Simulation summary

HSE06 + one-dimensional multiphonon theory predicts that oxygen at the nitrogen position in zinc-blende boron nitride (spin magnetic moments of 1 and 0 μB in charge states 0 and -1, respectively) (remark: one charge is never the lowest (negative U); such values missed their lab check badly, and real capture can be far faster) has a direct MPE electron capture cross section at room temperature (initial charge 0) of 9.7e-18 cm², a direct MPE electron capture cross section at 150 K (initial charge 0) of 9.4e-20 cm², a direct MPE electron capture cross section at 450 K (initial charge 0) of 1.9e-16 cm², an electron trapping coefficient at room temperature via direct multiphonon emission, trap charge state 0 prior to capture of 1.8e-10 cm³/s and an E_a of the electron capture cross section around 300 K, defect initially in charge state 0 of 0.21 eV. r2SCAN gives an H atom (of a hydroxyl; nearest O at 0.973 and 2.37 Å; its O has Ga at 2.08 Å (which has 5 O), Zn at 2.11 Å (4 O), In at 2.19 Å (5 O)) at an O vacancy holding two H (charge +2; as one H on metal and a hydroxyl; the missing O was bonded to 2 In and 1 Ga; nearest metals Ga at 1.8 Å, In at 2.1 Å, In at 3.0 Å, Ga at 3.7 Å and Ga at 3.7 Å) in glassy InGaZnO4 (remark: such values missed their lab check, which had only other elements; a learned potential made the glass) a ²H QCC (C_Q) of 0.278 MHz and a η_Q of 0.05. ωB97X-D3(BJ) gives gaseous SnCl2(NMe2)⁻ (singlet, anion of: dichloro(dimethylamido)tin) a length of the shortest bond between central Sn and ligand Cl of 2.467 Å, a largest Sn–Cl separation between centre and ligand of 2.503 Å, a d(Sn–N) of 2.088 Å, an angle subtended at Sn by two Cl atoms of 96 ° and a Cl–Sn–N interatomic angle of 95 °. ωB97M-V//ωB97X-D3(BJ) predicts that gaseous InFBr (name: bromofluoroindium) has an In 5s character of the added electron's orbital in the geometry-optimised anion of 46 %, a Br 4p character of the added electron's orbital in the geometry-optimised anion of 29 %, an In 5p character of the added electron's orbital in the geometry-optimised anion of 13 %, a F 2p character of the added electron's orbital in the geometry-optimised anion of 8 %, a fraction of the relaxed anion's excess-electron orbital outside the occupied free-atom shells of 4 % and an excess-electron orbital RMS radius (optimised anion) of 2.2 Å.